Calculated properties

Task: estimate the r²SCAN with spin–orbit coupling result for Ba2BiRuO6 (barium bismuth ruthenium oxide) (space group Fm-3m).
Answer: MAE per unit volume 0.23 MJ/m³ and magnetic anisotropy energy (MAE) 0.22 meV per magnetic atom

Q: What does r²SCAN+U give for MgCo4O8 (magnesium cobalt oxide) (space group R3m)?
A: The ab-plane hole mass is 14 mₑ and the m_h* (∥ c) is 29 mₑ.

Task: estimate the r2SCAN meta-GGA result for La2Rh3Ge5 (space group Ibam).
Answer: single-crystal elastic constant C11 208 GPa, single-crystal elastic constant C12 92.3 GPa, single-crystal elastic constant C13 98.3 GPa, single-crystal elastic constant C22 203 GPa, single-crystal elastic constant C23 93.8 GPa and single-crystal elastic constant C33 158 GPa

Task: estimate the r2SCAN meta-GGA result for intermetallic V6MoFe5 (space group Immm).
Answer: modulus of elasticity in shear 92.8 GPa, modulus of elasticity 221 GPa, Poisson's ratio ν 0.19, theoretical density 7.26 g/cm³, modulus of hydrostatic compression 120 GPa and Ranganathan–Ostoja-Starzewski anisotropy index 0.01

Q: What does r²SCAN+rVV10 give for ZrS2 (zirconium sulfide) (space group R-3m)?
A: The single-crystal elastic constant C11 is 141 GPa, the single-crystal elastic constant C12 is 29.1 GPa, the single-crystal elastic constant C13 is 9.2 GPa, the single-crystal elastic constant C33 is 34.5 GPa, the single-crystal elastic constant C44 is 5.6 GPa and the single-crystal elastic constant C14 is 0.0 GPa.

Q: What does r²SCAN+rVV10 give for ZrAt2Br (space group Cmcm)?
A: The interband contribution to ε_2 at 0.5 eV is 1.8, the interband contribution to ε_2 at 0.75 eV is 1.2, the interband contribution to ε_2 at 1 eV is 0.52, the interband contribution to ε_2 at 1.25 eV is 0.31, the interband contribution to ε_2 at 1.5 eV is 0.21 and the interband contribution to ε_2 at 2 eV is 0.41.

Task: estimate the r²SCAN+rVV10 result for K2O2Cl2 (space group P-3m1).
Answer: effective mass of electrons 27.00 mₑ

Q: What does r2SCAN meta-GGA give for HfNbP3O12 (space group R3c)?
A: The V_zz(Hf) is 7.68 ×10²¹ V/m², the Hf quadrupolar asymmetry parameter η_Q is 0.00, the Hf quadrupolar coupling constant C_Q (absolute value) is 625 MHz, the highest nuclear quadrupole resonance frequency of hafnium is 134 MHz, the V_zz(Nb) is 0.46 ×10²¹ V/m² and the Nb quadrupolar asymmetry parameter η_Q is 0.00.

Q: What does r²SCAN+rVV10 give for Sn3AsTeSe (space group P21/m)?
A: The E_form is -0.21 eV atom⁻¹.

Q: What does r2SCAN meta-GGA give for Ta5Ge3 (space group I4/mcm)?
A: The E_form is -0.42 eV atom⁻¹.

Q: What does HSE06 hybrid DFT give for MoNaH2F8 (space group Cccm)?
A: The calculated band gap is 2.31 eV.

Task: estimate the r²SCAN shifted to the HSE06 gap with spin–orbit coupling result for K9BiP4S16 (space group P21212).
Answer: index of refraction for a-polarized light (589 nm) 2.24, b-axis refractive index at 589 nm 2.39 and refractive index along the c axis at 589 nm 2.29